Computed values

NiPbNa₂O₄ (space group P2/m) by r2SCAN+U (remark: without scattering by spins) → a-axis lattice thermal conductivity κ_lat at room temperature (r2SCAN+U, phonon BTE) 6.10 W/m·K, κ_lat,b (300 K, BTE, r²SCAN+U) 7.41 W/m·K, κph ∥ c (300 K, BTE, r2SCAN with Hubbard U) 3.98 W/m·K, maximum directional κL at room temperature from the r2SCAN+U phonon Boltzmann transport equation 7.41 W/m·K, directionally averaged isotopically pure lattice thermal conductivity κ_lat at room temperature from the Boltzmann transport equation with r²SCAN+U 5.72 W/m·K